## NbMoC2 (P-6)
PET-OMat-S (machine-learned potential) results
shear modulus (Hill average): 171.6 GPa
Young's modulus (Hill average): 434.3 GPa
highest zone-centre vibration of the computed cell: 720.8 cm⁻¹
energy relative to the P-62m order: -1.769 meV/atom
Poisson's ratio (Hill average): 0.266
longitudinal speed of sound in a polycrystal: 8.202 km/s

## Co3PdNi2 (Amm2)
PET-OMat-S (machine-learned potential) results
shear modulus (Hill average): 78.89 GPa
Young's modulus (Hill average): 205.1 GPa
Poisson's ratio (Hill average): 0.300
longitudinal speed of sound in a polycrystal: 5.390 km/s
transverse speed of sound in a polycrystal: 2.881 km/s
elastic Debye temperature: 422.4 K

## BaHg2 (Imma)
PET-OMat-S (machine-learned potential) results
shear modulus (Hill average): 5.48 GPa
Young's modulus (Hill average): 15.02 GPa
Poisson's ratio (Hill average): 0.370
longitudinal speed of sound in a polycrystal: 1.726 km/s
transverse speed of sound in a polycrystal: 0.783 km/s
elastic Debye temperature: 81.64 K

## TiHf2S2Se4 (P3m1), at 0.5 GPa
r2SCAN+rVV10 results
shear modulus (Hill average): 27.65 GPa
Young's modulus (Hill average): 67.62 GPa
elastic constant C11: 134.5 GPa
elastic constant C12: 28.80 GPa
elastic constant C13: 11.97 GPa

## Mn3CoRuGe3 (P6322)
MACE-MPA-0 (machine-learned potential) results
shear modulus (Hill average): 65.47 GPa
Young's modulus (Hill average): 169.9 GPa
elastic constant C11: 249.0 GPa
elastic constant C12: 105.4 GPa
elastic constant C13: 71.75 GPa
elastic constant C33: 266.3 GPa

## Hf4Ta4Ti7Mn (P-43m)
SevenNet-l3i5 (machine-learned potential) results
shear modulus (Hill average): 14.62 GPa
Young's modulus (Hill average): 42.25 GPa
elastic constant C11: 142.3 GPa
elastic constant C12: 120.5 GPa
elastic constant C44: 17.81 GPa
Poisson's ratio (Hill average): 0.445

## PtTe2 (Pa-3)
PBEsol results
shear modulus (Hill average): 29.73 GPa
Young's modulus (Hill average): 81.62 GPa
elastic constant C11: 145.8 GPa
elastic constant C12: 87.66 GPa
elastic constant C44: 30.15 GPa
Poisson's ratio (Hill average): 0.373

## ZrNbW (Imma)
PET-OMAD-S (machine-learned potential) results
shear modulus (Hill average): 41.38 GPa
Young's modulus (Hill average): 114.6 GPa
Poisson's ratio (Hill average): 0.385
longitudinal speed of sound in a polycrystal: 4.517 km/s
transverse speed of sound in a polycrystal: 1.957 km/s
elastic Debye temperature: 247.3 K